DFT results

unsupported 5-cation-layer HfO$_2$ (101) slab cleaved from the tetragonal P42/nmc phase, O exchanged for NH on both surfaces at 2 per 45 Å² each, indexed to lattice parameters 3.6, 3.6 and 5.2 Å
functional: one-shot HSE06 on r2SCAN+rVV10 orbitals and geometries
remark: not checked against measurements; it may have no barrier to the lower form; sensitive to the arrangement of H; only metastable; the k-mesh can miss a band edge
ionisation energy (mean of both faces): 6.11 eV
electron affinity (mean of both faces): 1.02 eV
calculated band gap (counting any surface states): 5.09 eV

unsupported 5-cation-layer Hf$_{0.5}$Zr$_{0.5}$O$_2$ (101) slab cleaved from the tetragonal P42/nmc phase, hkl relative to a 3.6 Å × 3.6 Å × 5.2 Å cell, alternating Hf and Zr cation planes, each surface covered with 1 NH$_3$ per 45 Å² cell
functional: r2SCAN+rVV10
remark: not checked against measurements; it may have no barrier to the lower form; sensitive to the arrangement of H; only metastable; the k-mesh can miss a band edge
ionisation energy (face with the higher vacuum level): 5.80 eV
ionisation energy (face with the lower vacuum level): 5.60 eV
electron affinity (face with the higher vacuum level): 1.40 eV
electron affinity (face with the lower vacuum level): 1.20 eV
calculated band gap (counting any surface states): 4.40 eV